Calculated properties

H loss from MoHF3⁺ to give MoF3⁺ in the gas phase was studied in ωB97M-V//ωB97X-D3(BJ) (remark: not checked against measurements), where its dissociation energy (T = 0 K) equals 2.41 eV. Within ωB97M-V//ωB97X-D3(BJ), the gas-phase dissociation RuEt(CO)⁺ (rearranged) → Ru(CO) + C2H5⁺ (remark: not checked against measurements; a ground state's spin is unsure) is found to have a dissociation energy (T = 0 K) of 3.47 eV. Within ωB97M-V//ωB97X-D3(BJ), the gas-phase dissociation PdCpF⁻ → PdCp + F⁻ (remark: not checked against measurements; a structure keeps a stray imaginary mode) is found to have a dissociation energy (T = 0 K) of 2.39 eV. the gas-phase dissociation HfCp2Me⁺ → HfCp2⁺ + CH3 was studied in ωB97M-V//ωB97X-D3(BJ) (remark: not checked against measurements), where its dissociation energy (T = 0 K) equals 2.97 eV. Within ωB97M-V//ωB97X-D3(BJ), the gas-phase reaction InF2(NH2)⁻ → InF(NH2)⁻ + F (remark: not checked against measurements) is found to have a dissociation energy (T = 0 K) of 3.88 eV. Within ωB97M-V//ωB97X-D3(BJ), the gas-phase dissociation c-C4H6F2⁺ → C4H5F2 (SMILES FC1(F)[CH]CC1) + H⁺ (parent molecule: 1,1-difluorocyclobutane) (remark: not checked against measurements) is found to have a dissociation energy (T = 0 K) of 7.63 eV. Within ωB97M-V//ωB97X-D3(BJ), Cl loss from SnCl4(OH2)⁺ to give SnCl3(OH2)⁺ in the gas phase (remark: not checked against measurements) is found to have a dissociation energy (T = 0 K) of 0.52 eV. the reaction Fe(C2H4)(CO)3⁺(g) → Fe(C2H4)(CO)2(g) + CO⁺(g) was studied in ωB97M-V//ωB97X-D3(BJ) (remark: not checked against measurements; far from the other functionals; a ground state's spin is unsure), where its dissociation energy (T = 0 K) equals 8.72 eV. the gas-phase reaction SeO2F⁻ → SeO2 + F⁻ was studied in ωB97M-V//ωB97X-D3(BJ) (remark: not checked against measurements), where its dissociation energy (T = 0 K) equals 2.88 eV. Within ωB97M-V//ωB97X-D3(BJ), the gas-phase dissociation TeH(OEt)⁺ → Te(OEt) + H⁺ (remark: not checked against measurements) is found to have a dissociation energy (T = 0 K) of 7.84 eV. Within ωB97M-V//ωB97X-D3(BJ), the gas-phase dissociation Mo(MeCp)(CO)(NO)⁺ → Mo(MeCp)(NO)⁺ + CO (remark: not checked against measurements; the double hybrid and the other functionals disagree; spin-contaminated) is found to have a dissociation energy (T = 0 K) of 1.28 eV. Within ωB97M-V//ωB97X-D3(BJ), the gas-phase reaction SiClBr2I⁻ → SiClBrI⁻ + Br (remark: not checked against measurements) is found to have a dissociation energy (T = 0 K) of 1.91 eV. the gas-phase dissociation BH3(OH2)⁻ (in loosely held pieces) → BH2(OH2)⁻ (as loosely held pieces) + H was studied in ωB97M-V//ωB97X-D3(BJ) (remark: not checked against measurements; the ion is at best metastable; a dipole-bound anion wouldn't show in this basis), where its dissociation energy (T = 0 K) equals 0.84 eV. the gas-phase dissociation Hf(CH2SiMe3)Cl3⁺ (rearranged) → Hf(CH2SiMe3)Cl2⁺ (rearranged) + Cl was studied in ωB97M-V//ωB97X-D3(BJ) (remark: not checked against measurements), where its dissociation energy (T = 0 K) equals 2.13 eV. Within ωB97M-V//ωB97X-D3(BJ), the gas-phase dissociation SnCl2(thf)⁻ (in loosely held pieces) → SnCl(thf)⁻ (as loosely held pieces) + Cl (thf: tetrahydrofuran) (remark: not checked against measurements) is found to have a dissociation energy (T = 0 K) of 4.23 eV. the gas-phase dissociation SeHEt⁻ (in loosely held pieces) → SeH⁻ + C2H5 was studied in ωB97M-V//ωB97X-D3(BJ) (remark: not checked against measurements; the ion is at best metastable), where its dissociation energy (T = 0 K) equals 0.16 eV.